Simulation summary

r2SCAN meta-GGA predicts that the (11-21) surface of Gd3WO6(BO3) (P63) has a γ_surf of 1.07 J m⁻².
r2SCAN+U predicts that Ba2Fe2As4O11 (I4/mcm, No. 140) has a shear modulus of 35 GPa and a Young's modulus of 88 GPa.